First-principles data

1. LaYW2N6 in Amm2: PET-OMAD-S+D3(BJ) (machine-learned potential) bulk modulus B 145 GPa
2. MoS$_{2}$Te$_{2}$Ti in P$\bar{6}$m2: rVV10 minimum optical phonon frequency ω$_{min}$ at the Γ point (imaginary modes negative) 29.88 cm-1
3. α-TeO2 in P41212: PBEsol ε$_{s}$ 26.2 [experiment: static permittivity = 23.4 (single crystal, 298 K)]
4. Hg$_{3}$MgSeTe$_{3}$ in R3m: r²SCAN (remark: without LO-TO splitting) highest optical phonon frequency at Γ 242 cm-1
5. ordered Al$_{0.5}$Ga$_{0.5}$N in Pmc2$_{1}$: r²SCAN (remark: without LO-TO splitting) highest optical phonon frequency at Γ 735 cm-1
6. elemental bromine (Br) in I4/m: HSE06+D3 D$_{calc}$ 3.263 g cm⁻³, mean nearest-neighbour distance 2.328 angstrom, unit-cell parameter a 12.39 angstrom, lattice parameter c 4.239 angstrom, mean first-shell distance at the Br site 2.328 angstrom [experiment: Br2 (solid, Cmce): density = 4.05 g/cm³ (solid)]
7. InSSbSe$_{2}$ in P3m1: HSE06+D3(BJ) computed E$_{g}$ 0.70 eV
8. ordered In$_{0.75}$Al$_{0.25}$N in Cm, in the Ga$_{3}$AlN$_{4}$ lattice: SCAN0 (remark: doubtful) computed min. direct gap 1.598 eV